tetragonal Ga1 P1 (space group P42/mnm), (100) slab, 13.3 Å slab / HSE12s / EA: 3.76 eV; vs measured: Ga1 P1 (F-43m): electron affinity 3.4 eV ((100) face, cleaned and annealed surface, UV photoemission)